Compound, Symmetry, System, Method, Remark, Result, experimental value
cubic MnCsCl₃, -, "Bi_Mn, 1-in-8 replacement", MS-B86bl, -, total spin moment per cell 4.002 μ_B; largest local spin magnetic moment μ_spin 4.508 μ_B, -
K3V5O14, P31m, "P substituting for O (site 1 of 4), 1 in 28", DFT (LDA), -, total spin moment per cell 1 μ_B; largest local spin magnetic moment μ_spin 0.889 μ_B, -
B2 CoFe, Pm-3m, -, r2SCAN+rVV10, -, total spin moment per cell 77.01 μ_B; largest local spin magnetic moment μ_spin 3.096 μ_B, "ordered moment 2.9 μB (for Fe, ordered alloy, neutron diffraction and magnetometer)"
MoSnIn₂O₈, "Cmmm, orthorhombic", "Va_In[0], 24-atom host supercell", TASK, -, total spin moment per cell 3 μ_B; largest local spin magnetic moment μ_spin 0.706 μ_B, -
ordered In₀.₇₅Ga₀.₂₅Te₀.₅Se₀.₅, "P3m1, trigonal", "Bi_Se (site 4 of 4), 1-in-12 replacement", r2SCAN+D3(BJ), "doubtful: the moment doesn't fit the electron count, so bands are partly filled on this k-mesh", total spin moment per cell 0.547 μ_B; largest local spin magnetic moment μ_spin 0.086 μ_B, -
orthorhombic AgCNS, -, "Pb_Ag, 1-in-8 replacement", DFT-PBEsol, -, total spin moment per cell 1 μ_B; largest local spin magnetic moment μ_spin 0.134 μ_B, -
Bi₂Si₃O₉, "P6₃/m, hexagonal", "W_Si, 1-in-6 replacement", DFT-PBEsol, -, total spin moment per cell 2 μ_B, -
chalcopyrite GaAgSe₂, "I4̄2d, tetragonal", "Te_Ga, 25% Te-doped", AM05, -, total spin moment per cell 0.981 μ_B; largest local spin magnetic moment μ_spin 0.237 μ_B, -
LiCs₂PO₄, "Cmc2₁, orthorhombic", "Va_Li[0], 32-atom host supercell", r2SCAN+rVV10, -, total spin moment per cell 1 μ_B; largest local spin magnetic moment μ_spin 0.176 μ_B, -
beta-Mg₂SiO₄, -, "Sb_Si, 1-in-4 replacement", DFT (LDA), -, total spin moment per cell 0.933 μ_B; largest local spin magnetic moment μ_spin 0.205 μ_B, -
SiS₂, "P2₁/c, monoclinic", "In_Si, 25% In-doped", r2SCAN+D3(BJ), -, total spin moment per cell 1 μ_B; largest local spin magnetic moment μ_spin 0.339 μ_B, -
CaSb₂O₄, "C2/m, monoclinic", "Hᵢ[0], 28-atom host supercell", r2SCAN+D3(BJ), doubtful, total spin moment per cell 1 μ_B, -
MgAl2GeN4, I-42m, "neutral Al vacancy, 40-atom cell", optB86b-vdW, -, total spin moment per cell 3 μ_B; largest local spin magnetic moment μ_spin 0.418 μ_B, -
wurtz-kesterite SnCoLi₂S₄, -, "Sb_Co, 1-in-4 replacement", DFT-PBEsol, -, total spin moment per cell 8 μ_B; largest local spin magnetic moment μ_spin 2.044 μ_B, -
antifluorite Mg₂Ge, "Fm3̄m, cubic", "Mo_Mg, 1-in-32 replacement", optB86b-vdW, "doubtful: the moment doesn't fit the electron count, so bands are partly filled on this k-mesh", total spin moment per cell 1.083 μ_B; largest local spin magnetic moment μ_spin 0.626 μ_B, -
Sr₂SeBr₂, -, "Te_Br in a sheet, 1-in-14 replacement", DFT-PBEsol, -, total spin moment per cell 1 μ_B; largest local spin magnetic moment μ_spin 0.600 μ_B, -